Simulation summary

PET-MAD-S 1.6 (machine-learned potential) gives an InGaN2(100) slab in Pmn21 (thickness t = 6.7 Å) a surface energy per unit area of 1.45 J/m2. MS2 gives an InSb-I(110) slab (thickness t = 6.9 Å) (remark: doubtful: it includes the strain energy of another functional's geometry) a surface energy per unit area of 0.48 J/m2. revTPSS predicts that an Al4P2AsSb(11-20) slab in R3m (thickness t = 4.1 Å) (remark: doubtful: it includes the strain energy of another functional's geometry) has a surface energy per unit area of 0.57 J/m2. PET-OMAD-S (machine-learned potential) predicts that the (010) surface of Pb5SnSe6 in C2/m (6.4 Å film) has a surface energy per unit area of 0.59 J/m2. PET-MAD-S 1.6 (machine-learned potential) predicts that a Pt2Al3(10-10) slab in P-3m1 (thickness t = 7.3 Å) has a surface energy per unit area of 2.04 J/m2. PET-OMAD-S (machine-learned potential) predicts that an Al4C2Si(11-20) slab in R-3m (thickness t = 7.1 Å) has a surface energy per unit area of 1.34 J/m2. GGA-PBE predicts that the (101) facet of Ba-122 (BaFe2As2) (thickness t = 7.6 Å) (remark: doubtful) has a surface energy per unit area of 1.07 J/m2. r²SCAN gives a WC(001) slab in Cmcm (thickness t = 8.9 Å) (remark: doubtful: it includes the strain energy of another functional's geometry) a surface energy per unit area of 3.32 J/m2. Experimentally, WC (P-6m2) has a mean surface energy of 2.8 J/m². GGA-PBE predicts that the (010) surface of Al3BP4 in Cm (7.4 Å film) has a surface energy per unit area of 0.62 J/m2. MACE-MPA-0 (machine-learned potential) predicts that the (110) surface of FeCoO2 in P4/mmm (8.5 Å film) (remark: not the ground state) has a surface energy per unit area of 0.82 J/m2. PET-OMAD-S (machine-learned potential) predicts that the (010) surface of ScAlGaN3 in C2/c (4.6 Å film) has a surface energy per unit area of 2.10 J/m2. GGA-PBEsol gives a 4H-Ag(0001) slab (thickness t = 4.7 Å) a surface energy per unit area of 0.98 J/m2. Experiment gives Ag (Fm-3m) a mean surface energy of 1.14 J/m² (crystal-vapor). GGA-PBE gives a B20 MnSi(001) slab (thickness t = 4.5 Å) (remark: doubtful: it includes the strain energy of another functional's geometry) a surface energy per unit area of 2.05 J/m2. PET-OMat-S (machine-learned potential) gives a CoNi(11-20) slab in R-3m (thickness t = 4.9 Å) a surface energy per unit area of 2.44 J/m2. rigid-ion Morse (force field) predicts that the (001) surface of TiO2(B) in C2/m (12.5 Å film) has a surface energy per unit area of 0.66 J/m2. When TiO2 (rutile, P42/mnm) is measured, the mean surface energy is 2.2 J/m² (anhydrous surface). GGA-PBE predicts that an AuInSn(11-20) slab in P3m1 (thickness t = 9.4 Å) has a surface energy per unit area of 0.46 J/m2. PET-MAD-S 1.6 (machine-learned potential) predicts that the (0001) surface of MoRu3 in P63/mmc (4.3 Å film) has a surface energy per unit area of 2.47 J/m2. GGA-PBE predicts that a Nb2CTe(100) slab in Imm2 (thickness t = 4.8 Å) has a surface energy per unit area of 0.99 J/m2. MACE-MPA-0 (machine-learned potential) gives a hexagonal CdTe(11-20) slab (thickness t = 9.2 Å) a surface energy per unit area of 0.14 J/m2. r²SCAN gives an ε-FeSi-type NiSi(001) slab (thickness t = 8.9 Å) a surface energy per unit area of 0.92 J/m2. GGA-PBEsol gives a Cd2SSe(110) slab in P4/mmm (thickness t = 8.3 Å) a surface energy per unit area of 0.35 J/m2. LDA gives a PdPt2Co3O6(010) slab in C2/m (thickness t = 4.2 Å) (remark: doubtful: it includes the strain energy of another functional's geometry) a surface energy per unit area of 2.26 J/m2. PET-MAD-S 1.6 (machine-learned potential) predicts that a MoReS2Te2(110) slab in Imm2 (thickness t = 10.2 Å) has a surface energy per unit area of 0.56 J/m2. PET-OMat-S (machine-learned potential) predicts that a Hf2ZrCN2(110) slab in I4mm (thickness t = 9.1 Å) has a surface energy per unit area of 1.27 J/m2. LDA gives a Sr2PbO4-type Cd2SnO4(010) slab (thickness t = 10.0 Å) (remark: doubtful: it includes the strain energy of another functional's geometry) a surface energy per unit area of 1.09 J/m2. PET-OMat-S (machine-learned potential) predicts that an Al2B3N5(100) slab in C2 (thickness t = 6.3 Å) has a surface energy per unit area of 2.09 J/m2. SevenNet-0 (machine-learned potential) gives a Cd2SeTe(11-20) slab in P3m1 (thickness t = 6.8 Å) a surface energy per unit area of 0.17 J/m2. MEAM (force field) predicts that a δ-TiN(001) slab (thickness t = 18.9 Å) has a surface energy per unit area of 1.77 J/m2. LDA predicts that a GaAlP2(11-20) slab in P3m1 (thickness t = 7.7 Å) (remark: doubtful: it includes the strain energy of another functional's geometry) has a surface energy per unit area of 0.94 J/m2. SevenNet-l3i5 (machine-learned potential) predicts that the (001) facet of wilkmanite (Ni3Se4) in C2/m (thickness t = 10.5 Å) has a surface energy per unit area of 0.66 J/m2. PET-OMat-S (machine-learned potential) predicts that a Mn2CoNiP2(010) slab in P21/m (thickness t = 6.8 Å) has a surface energy per unit area of 1.89 J/m2. rVV10 predicts that a CrWB2(010) slab in Amm2 (thickness t = 9.1 Å) (remark: doubtful: it includes the strain energy of another functional's geometry) has a surface energy per unit area of 4.00 J/m2.